First-principles data

rev-vdW-DF2 run on SiClF3* ⟶ SiClF2* + F* on the Si-terminated ZrSi2(021) surface (c < a < b) (remark: the saddle is mainly another motion than the bond's breaking) finished: breaking F-Si bond distance at the TS = 1.72 angstrom, modulus of the imaginary harmonic frequency of the transition structure on a rigid slab = 47 cm⁻¹, Bader charge on the adsorbate in the transition state (net) = -0.42 e, change in forward activation energy on including zero-point energy = -0.04 eV